BiSbCl6 (#31) by Meep, on r2SCAN with the gap of HSE06 → extinction ratio of the wire-grid polariser at a wavelength of 193 nm 28.7 dB, wire-grid polarizer transmittance at 193 nm 27 %
Hf3RbCs2Ge3SbO16 (#9) by r2SCANh, of the electrons alone, at long wavelengths → double refraction 0.011, optical refractive index 1.574